Zr at the coincidence interface of Cu(111) with C-terminated 3C-SiC(-1-1-1), one solute atom per 0.72 nm², matched at 13:9 surface cells, rotated by 13.9°, SiC strained by -1.4% and -1.4%; r2SCAN (remark: not checked against measurements; an idealized interface, with no sites tried inside the SiC); free-surface segregation energy from a substitutional site in bulk Cu (negative if bound) (solute on the Cu fracture surface): -0.39 eV
P solute at the Σ9 (111)/(-1-15)[1-10] asymmetric tilt GB in fcc Cu, solute concentration at the boundary of 1 atom/1.00 nm²; r2SCAN (remark: not checked against measurements); free-surface segregation energy from a substitutional site in bulk Cu (negative if bound) (solute at its most stable site on either fracture surface): -1.28 eV